According to r²SCAN+U, the (001) surface of Sn2MoO6 in P42/mnm (ending in SnO2 over MoO2, from the bulk band edges) has an electron affinity χ of 3.49 eV. According to DFT (r2SCAN), Zr in dilute solid solution in L12 Al3Sc in Pm-3m, cubic (remark: it replaces Sc) has a heat of solution ΔH_sol at the solubility limit of -0.01 eV and a ΔV on adding the solute of -0.3 Å³ per solute atom. At the hybrid DFT (HSE06) level, the Ir2S3 (001) surface in Pbcn, orthorhombic (top layer half a layer of S, then S and Ir, from the bulk band edges) shows an ionization potential of 6.44 eV. At the DFT (r2SCAN) level, an oxygen-site vacancy complexed with a hafnium-site vacancy in ordered Hf0.5Zr0.5O2 in Pc, monoclinic (ordered alloy phase) (remark: the host may rearrange around v_Hf–v_O(0); v_Hf can rearrange into a lower defect) shows an E_b (V_{Hf}^{-2} + V_{O}^{+2} → (V_{Hf}-V_{O})^{0}, positive = bound) of 2.06 eV.